Calculated properties

| Crystal | Symmetry | Case | Theory | Remark | Result |
|---|---|---|---|---|---|
| periclase (MgO) | - | sulfur on the oxygen site, neutral, defect concentration 1 × 10²⁰ cm⁻³ | r²SCAN + T-matrix and Boltzmann transport | this method missed its lab check | average phonon-defect scattering rate at 2 THz due to force-constant changes only 0.11 ns⁻¹; average phonon-defect scattering rate at 3 THz due to force-constant changes only 0.78 ns⁻¹; average phonon-defect scattering rate at 4 THz due to force-constant changes only 3.5 ns⁻¹; average phonon-defect scattering rate at 6 THz due to force-constant changes only 46 ns⁻¹; average phonon-defect scattering rate at 8 THz due to force-constant changes only 210 ns⁻¹; average phonon-defect scattering rate at 12 THz due to force-constant changes only 190 ns⁻¹ |
| wurtzite OZn | P6$_{3}$mc | antimony on the zinc site, [defect] = 1×10²⁰ cm⁻³, q = +3, ignoring scattering from mobile carriers | HSE06 (partly with r²SCAN force constants) + T-matrix and Boltzmann transport | the same calculation in r2SCAN missed its lab check on dopants that give free carriers; the defect's scattering is probably a little low; the change in the bonds probably reaches beyond the atoms calculated; the longest shear waves are probably too slow | average phonon-defect scattering rate at 0.5 THz due to force-constant changes only 0.14 ns⁻¹; average phonon-defect scattering rate at 1 THz due to force-constant changes only 1.7 ns⁻¹ |
| cubic AsGa | - | antimony on the gallium site, neutral, defect concentration 1 × 10²⁰ cm⁻³ | r²SCAN + T-matrix and Boltzmann transport | this method missed its lab check; rough, as its electronic state depends on the k-points | average phonon-defect scattering rate at 0.5 THz due to force-constant changes only 1.4 ns⁻¹; average phonon-defect scattering rate at 1 THz due to force-constant changes only 220 ns⁻¹; average phonon-defect scattering rate at 1.5 THz due to force-constant changes only 170 ns⁻¹; average phonon-defect scattering rate at 2 THz due to force-constant changes only 96 ns⁻¹; average phonon-defect scattering rate at 3 THz due to force-constant changes only 53 ns⁻¹; average phonon-defect scattering rate at 4 THz due to force-constant changes only 8.4 ns⁻¹ |
| c-BN | - | magnesium on the boron site, [defect] = 1×10²⁰ cm⁻³, q = -1, ignoring scattering from mobile carriers | PBEsol (partly with r²SCAN force constants) + T-matrix and Boltzmann transport | the same calculation in r2SCAN missed its lab check on dopants that give free carriers; the defect's scattering is probably a little low | average phonon-defect scattering rate at 3 THz due to force-constant changes only 0.18 ns⁻¹; average phonon-defect scattering rate at 4 THz due to force-constant changes only 0.61 ns⁻¹; average phonon-defect scattering rate at 6 THz due to force-constant changes only 4.1 ns⁻¹; average phonon-defect scattering rate at 8 THz due to force-constant changes only 23 ns⁻¹; average phonon-defect scattering rate at 12 THz due to force-constant changes only 230 ns⁻¹; average phonon-defect scattering rate at 16 THz due to force-constant changes only 120 ns⁻¹ |
| zinc blende CSi | - | phosphorus on the silicon site, [defect] = 1×10²⁰ cm⁻³, q = +1, ignoring scattering from mobile carriers | r²SCAN + T-matrix and Boltzmann transport | this method missed its lab check on dopants that give free carriers; the defect's scattering is probably a little low | average phonon-defect scattering rate at 2 THz due to force-constant changes only 0.0034 ns⁻¹; average phonon-defect scattering rate at 3 THz due to force-constant changes only 0.018 ns⁻¹; average phonon-defect scattering rate at 4 THz due to force-constant changes only 0.064 ns⁻¹; average phonon-defect scattering rate at 6 THz due to force-constant changes only 0.58 ns⁻¹; average phonon-defect scattering rate at 8 THz due to force-constant changes only 3.5 ns⁻¹; average phonon-defect scattering rate at 12 THz due to force-constant changes only 10 ns⁻¹ |
| diamond (C) | - | fluorine on a lattice site, [defect] = 1×10²⁰ cm⁻³, q = +1, ignoring scattering from mobile carriers | PBEsol (partly with r²SCAN force constants) + T-matrix and Boltzmann transport | the same calculation in r2SCAN missed its lab check on dopants that give free carriers; from a small supercell, whose images affect the defect strongly | average phonon-defect scattering rate at 4 THz due to force-constant changes only 0.58 ns⁻¹; average phonon-defect scattering rate at 6 THz due to force-constant changes only 5.0 ns⁻¹; average phonon-defect scattering rate at 8 THz due to force-constant changes only 170 ns⁻¹; average phonon-defect scattering rate at 12 THz due to force-constant changes only 120 ns⁻¹; average phonon-defect scattering rate at 16 THz due to force-constant changes only 110 ns⁻¹; average phonon-defect scattering rate at 24 THz due to force-constant changes only 95 ns⁻¹ |
| zinc-blende GaP | F-43m | interstitial Si, charge +2, no free-carrier scattering, 1e20 defects/cm³ | HSE06 (partly with r²SCAN force constants) + T-matrix and Boltzmann transport | the same calculation in r2SCAN missed its lab check on dopants that give free carriers; the defect's scattering is probably a little low; from a small supercell, whose images affect the defect strongly | average phonon-defect scattering rate at 0.5 THz due to force-constant changes only 0.0023 ns⁻¹; average phonon-defect scattering rate at 1 THz due to force-constant changes only 0.042 ns⁻¹; average phonon-defect scattering rate at 1.5 THz due to force-constant changes only 0.39 ns⁻¹; average phonon-defect scattering rate at 2 THz due to force-constant changes only 3.2 ns⁻¹; average phonon-defect scattering rate at 3 THz due to force-constant changes only 69 ns⁻¹ |
| alpha-Al$_{2}$O$_{3}$ | - | lithium on the aluminum site, [defect] = 1×10²⁰ cm⁻³, q = -2, ignoring scattering from mobile carriers | HSE06 (partly with r²SCAN force constants) + T-matrix and Boltzmann transport | the same calculation in r2SCAN missed its lab check on dopants that give free carriers; the defect's scattering is probably a little low | average phonon-defect scattering rate at 2 THz due to force-constant changes only 0.31 ns⁻¹; average phonon-defect scattering rate at 3 THz due to force-constant changes only 1.6 ns⁻¹; average phonon-defect scattering rate at 4 THz due to force-constant changes only 7.7 ns⁻¹; average phonon-defect scattering rate at 6 THz due to force-constant changes only 110 ns⁻¹; average phonon-defect scattering rate at 8 THz due to force-constant changes only 110 ns⁻¹; average phonon-defect scattering rate at 12 THz due to force-constant changes only 150 ns⁻¹ |
| zinc blende AsIn | F$\bar{4}$3m | aluminum on the indium site, neutral, defect concentration 1 × 10²⁰ cm⁻³ | r²SCAN + T-matrix and Boltzmann transport | this method missed its lab check; the host's gap nearly or wholly closes in this functional | average phonon-defect scattering rate at 0.5 THz due to force-constant changes only 0.013 ns⁻¹; average phonon-defect scattering rate at 1 THz due to force-constant changes only 0.46 ns⁻¹; average phonon-defect scattering rate at 1.5 THz due to force-constant changes only 9.3 ns⁻¹; average phonon-defect scattering rate at 2 THz due to force-constant changes only 28 ns⁻¹ |
| cubic BP | - | magnesium on the boron site, [defect] = 1×10²⁰ cm⁻³, q = -1, ignoring scattering from mobile carriers | PBEsol (partly with r²SCAN force constants) + T-matrix and Boltzmann transport | the same calculation in r2SCAN missed its lab check on dopants that give free carriers | average phonon-defect scattering rate at 1.5 THz due to force-constant changes only 0.18 ns⁻¹; average phonon-defect scattering rate at 2 THz due to force-constant changes only 0.59 ns⁻¹; average phonon-defect scattering rate at 3 THz due to force-constant changes only 4.1 ns⁻¹; average phonon-defect scattering rate at 4 THz due to force-constant changes only 130 ns⁻¹; average phonon-defect scattering rate at 6 THz due to force-constant changes only 130 ns⁻¹; average phonon-defect scattering rate at 8 THz due to force-constant changes only 140 ns⁻¹ |
| β-Ga$_{2}$O$_{3}$ | - | fluorine interstitial defect, [defect] = 1×10²⁰ cm⁻³, q = -1, ignoring scattering from mobile carriers | HSE06 (partly with r²SCAN force constants) + T-matrix and Boltzmann transport | the same calculation in r2SCAN missed its lab check on dopants that give free carriers; the defect's scattering is probably a little low; the longest shear waves are probably too slow | average phonon-defect scattering rate at 1 THz due to force-constant changes only 0.24 ns⁻¹ |
| zinc blende AsB | - | tin on the arsenic site, [defect] = 1×10²⁰ cm⁻³, q = -1, ignoring scattering from mobile carriers | PBEsol (partly with r²SCAN force constants) + T-matrix and Boltzmann transport | the same calculation in r2SCAN missed its lab check on dopants that give free carriers | average phonon-defect scattering rate at 1.5 THz due to force-constant changes only 0.021 ns⁻¹; average phonon-defect scattering rate at 2 THz due to force-constant changes only 0.068 ns⁻¹; average phonon-defect scattering rate at 3 THz due to force-constant changes only 0.64 ns⁻¹; average phonon-defect scattering rate at 4 THz due to force-constant changes only 9.2 ns⁻¹; average phonon-defect scattering rate at 6 THz due to force-constant changes only 15 ns⁻¹; average phonon-defect scattering rate at 8 THz due to force-constant changes only 7.9 ns⁻¹ |
| α-Ge | - | cadmium on a lattice site, [defect] = 1×10²⁰ cm⁻³, q = -2, ignoring scattering from mobile carriers | HSE06 (partly with r²SCAN force constants) + T-matrix and Boltzmann transport | the same calculation in r2SCAN missed its lab check on dopants that give free carriers | average phonon-defect scattering rate at 0.5 THz due to force-constant changes only 0.048 ns⁻¹; average phonon-defect scattering rate at 1 THz due to force-constant changes only 0.92 ns⁻¹; average phonon-defect scattering rate at 1.5 THz due to force-constant changes only 10 ns⁻¹; average phonon-defect scattering rate at 2 THz due to force-constant changes only 140 ns⁻¹; average phonon-defect scattering rate at 3 THz due to force-constant changes only 59 ns⁻¹; average phonon-defect scattering rate at 4 THz due to force-constant changes only 12 ns⁻¹ |
| bixbyite In$_{2}$O$_{3}$ | Ia$\bar{3}$ | sulfur on the oxygen site, neutral, defect concentration 1 × 10²⁰ cm⁻³ | r²SCAN + T-matrix and Boltzmann transport | this method missed its lab check | average phonon-defect scattering rate at 0.5 THz due to force-constant changes only 0.020 ns⁻¹; average phonon-defect scattering rate at 1 THz due to force-constant changes only 0.31 ns⁻¹; average phonon-defect scattering rate at 1.5 THz due to force-constant changes only 1.8 ns⁻¹; average phonon-defect scattering rate at 2 THz due to force-constant changes only 8.7 ns⁻¹; average phonon-defect scattering rate at 3 THz due to force-constant changes only 47 ns⁻¹; average phonon-defect scattering rate at 4 THz due to force-constant changes only 50 ns⁻¹ |
| zinc blende InP | - | iron on the indium site, charge q = 0, 2S = 5, n$_{def}$ = 1×10²⁰ cm⁻³ | PBEsol (partly with r²SCAN force constants) + T-matrix and Boltzmann transport | the same calculation in r2SCAN missed its lab check; leaves out scattering by the defect's spin or reorientation | average phonon-defect scattering rate at 0.5 THz due to force-constant changes only 0.022 ns⁻¹; average phonon-defect scattering rate at 1 THz due to force-constant changes only 0.68 ns⁻¹; average phonon-defect scattering rate at 1.5 THz due to force-constant changes only 6.9 ns⁻¹; average phonon-defect scattering rate at 2 THz due to force-constant changes only 42 ns⁻¹; average phonon-defect scattering rate at 3 THz due to force-constant changes only 5.1 ns⁻¹ |
| diamond cubic Si | Fd$\bar{3}$m | sodium interstitial defect, [defect] = 1×10²⁰ cm⁻³, q = +1, ignoring scattering from mobile carriers | HSE06 (partly with r²SCAN force constants) + T-matrix and Boltzmann transport | the same calculation in r2SCAN missed its lab check on dopants that give free carriers | average phonon-defect scattering rate at 1 THz due to force-constant changes only 0.017 ns⁻¹; average phonon-defect scattering rate at 1.5 THz due to force-constant changes only 0.095 ns⁻¹; average phonon-defect scattering rate at 2 THz due to force-constant changes only 0.34 ns⁻¹; average phonon-defect scattering rate at 3 THz due to force-constant changes only 3.0 ns⁻¹; average phonon-defect scattering rate at 4 THz due to force-constant changes only 38 ns⁻¹; average phonon-defect scattering rate at 6 THz due to force-constant changes only 120 ns⁻¹ |
| wurtzite AlN | - | indium on the aluminum site, neutral, defect concentration 1 × 10²⁰ cm⁻³ | PBEsol (partly with r²SCAN force constants) + T-matrix and Boltzmann transport | the same calculation in r2SCAN missed its lab check | average phonon-defect scattering rate at 2 THz due to force-constant changes only 0.085 ns⁻¹; average phonon-defect scattering rate at 3 THz due to force-constant changes only 0.56 ns⁻¹; average phonon-defect scattering rate at 4 THz due to force-constant changes only 2.5 ns⁻¹; average phonon-defect scattering rate at 6 THz due to force-constant changes only 55 ns⁻¹; average phonon-defect scattering rate at 8 THz due to force-constant changes only 49 ns⁻¹; average phonon-defect scattering rate at 12 THz due to force-constant changes only 17 ns⁻¹ |
| zinc-blende GeSi | F-43m | P on Si's site, ordered model, charge +1, no free-carrier scattering, 1e20 defects/cm³ | PBEsol (partly with r²SCAN force constants) + T-matrix and Boltzmann transport | the same calculation in r2SCAN missed its lab check on dopants that give free carriers; the real, disordered material conducts heat much less well | average phonon-defect scattering rate at 0.5 THz due to force-constant changes only 0.00035 ns⁻¹; average phonon-defect scattering rate at 1 THz due to force-constant changes only 0.0088 ns⁻¹; average phonon-defect scattering rate at 1.5 THz due to force-constant changes only 0.073 ns⁻¹; average phonon-defect scattering rate at 2 THz due to force-constant changes only 0.52 ns⁻¹; average phonon-defect scattering rate at 3 THz due to force-constant changes only 15 ns⁻¹; average phonon-defect scattering rate at 4 THz due to force-constant changes only 4.0 ns⁻¹ |
| baddeleyite (O$_{2}$Zr) | - | boron on the zirconium site, q = -1, B relaxed into a vacancy–B_i-like complex, phonon–electron scattering omitted, n$_{def}$ = 1 × 10^20 cm^-3 | r²SCAN + T-matrix and Boltzmann transport | this method missed its lab check on dopants that give free carriers; the defect's scattering is probably a little low; the host's anharmonic force constants fit less well than usual | average phonon-defect scattering rate at 1.5 THz due to force-constant changes only 9.0 ns⁻¹; average phonon-defect scattering rate at 2 THz due to force-constant changes only 36 ns⁻¹; average phonon-defect scattering rate at 3 THz due to force-constant changes only 150 ns⁻¹; average phonon-defect scattering rate at 4 THz due to force-constant changes only 150 ns⁻¹; average phonon-defect scattering rate at 6 THz due to force-constant changes only 170 ns⁻¹; average phonon-defect scattering rate at 8 THz due to force-constant changes only 200 ns⁻¹ |
| β-Si3N4 | P63/m | interstitial Fe, charge +1, 3 unpaired electrons, no free-carrier scattering, 1e20 defects/cm³ | HSE06 (partly with r²SCAN force constants) + T-matrix and Boltzmann transport | the same calculation in r2SCAN missed its lab check on dopants that give free carriers; the defect's scattering is probably a little low; leaves out scattering by the defect's spin or reorientation; this method makes the pure crystal's conductivity far too high | average phonon-defect scattering rate at 2 THz due to force-constant changes only 0.25 ns⁻¹; average phonon-defect scattering rate at 3 THz due to force-constant changes only 3.5 ns⁻¹; average phonon-defect scattering rate at 4 THz due to force-constant changes only 2.8 ns⁻¹; average phonon-defect scattering rate at 6 THz due to force-constant changes only 7.3 ns⁻¹; average phonon-defect scattering rate at 8 THz due to force-constant changes only 13 ns⁻¹; average phonon-defect scattering rate at 12 THz due to force-constant changes only 22 ns⁻¹ |